{"formula": "AlSb", "sg": "F-43m, no. 216", "case": "(110) face, 19.6 Å thin film", "xc": "LAK", "ionisation energy [eV]": 5.0, "experimental value": "ionisation energy = 5.22 eV (single crystal, (110) face, 2e+17 carriers per cm³, 300 K, p-type, photoemission threshold)"}
{"formula": "ordered Ga0.5Al0.5As", "sg": "P3m1, no. 156", "case": "germanium on the gallium site (Ge(Ga)) (site 2 of 3), 1 out of 9", "xc": "PBEsol", "lattice parameter along the a axis [Å]": 4.005, "cell parameter along the c axis [Å]": 19.81, "mean dopant–neighbour distance over the 4 closest atoms [Å]": 2.513, "change in average atomic volume [%]": 0.528}
{"formula": "Na2LiN3O6", "sg": "Imm2, no. 44", "case": "(010) face, 10.3 Å thin film", "xc": "HSE06@PBE", "EA [eV]": 2.1}
{"formula": "ZrMoIr2Si2", "sg": "Pmn21", "xc": "PBEsol", "volume per atom [Å³/atom]": 15}